First-principles data

formula  space group  functional  remark  result
tetragonal Pt8Ti  No. 139  r2SCAN  not checked against measurements  ħ²ω_p² (Drude, E ∥ a) 34.0 eV²; c-axis Drude plasma energy squared 39.0 eV²
L12 Ag3In  -  r2SCAN+SOC  not checked against measurements  squared intraband plasma frequency in energy units, ħ²ω_p² 72.8 eV²